Calculated properties

| compound | space group | theory | remark | energy of mixing from BeHg2Te3 and BeHg2Se3 in the Cmc21 structure [meV/atom] |
|---|---|---|---|---|
| BeHg2TeSe2 | No. 36 | DFT (LDA) | doubtful: it includes the strain energy of another functional's geometry | 16.08 |